Within PET-OMat-S+D3(BJ) (machine-learned potential), lutetium tantalate (space group C2/m) is found to have a compression modulus of 162 GPa.

AlPtZr (space group P6_3/mmc) was studied in EAM (force field), where its compression modulus equals 127 GPa.

Within MACE-MPA-0 (machine-learned potential), Ti2VSiC4 (space group P3m1) is found to have a compression modulus of 153 GPa.

AlGa7N4P4 (space group P3m1) was studied in PBEsol, where its compression modulus equals 114 GPa.

Within MACE-MPA-0 (machine-learned potential), Al4In2P3As3 (space group P3m1) is found to have a compression modulus of 75 GPa.

Within PBEsol, NbZr2SiC4 (space group P3m1) is found to have a compression modulus of 168 GPa.

NiScC2 (space group Amm2) was studied in HSE06, where its compression modulus equals 185 GPa.

Within SevenNet-l3i5 (machine-learned potential), CuZrSc4 (space group P4/mmm) is found to have a compression modulus of 73 GPa.

BaCaBiF (space group P4/nmm) was studied in SevenNet-l3i5+D3(BJ) (machine-learned potential), where its compression modulus equals 29 GPa.

Mo2TaN (space group C2/m) was studied in MACE-MPA-0 (machine-learned potential), where its compression modulus equals 254 GPa.

CoAgB (space group P4/nmm) was studied in PET-OMat-S (machine-learned potential), where its compression modulus equals 142 GPa.

Ba3Sr3As4P2 (space group P-62m) was studied in r²SCAN, where its compression modulus equals 41 GPa.

Within PBEsol, PbHgCu2SSe3 (space group Cm) is found to have a compression modulus of 61 GPa.

Within HSE06, InAl4SbP4 (space group Cm) is found to have a compression modulus of 78 GPa.

Pt3NiSi8 (space group Pm-3m) was studied in LDA, where its compression modulus equals 161 GPa.

RhSrAs (space group P6_3/mmc) was studied in GAM, where its compression modulus equals 61 GPa.

PdPt2Cr (space group P4/mmm) was studied in PBEsol, where its compression modulus equals 241 GPa.

Ni2Sr2SiGe5 (space group Amm2) was studied in PBEsol, where its compression modulus equals 88 GPa.

Zn3Hg2Se2Te3 (space group R3m) was studied in Stillinger-Weber (force field), where its compression modulus equals 54 GPa.

Within SevenNet-0 (machine-learned potential), AlPd5Hf (space group P4/mmm) is found to have a compression modulus of 161 GPa.

CoCu2Ru2 (space group Immm) was studied in PBEsol, where its compression modulus equals 234 GPa.

Hg2ZnMgS4 (space group Cm) was studied in SevenNet-l3i5 (machine-learned potential), where its compression modulus equals 52 GPa.

Within PBEsol, InAlK2O4 (space group P2/m) is found to have a compression modulus of 111 GPa.

In4NiCoY2 (space group Amm2) was studied in PBEsol, where its compression modulus equals 92 GPa.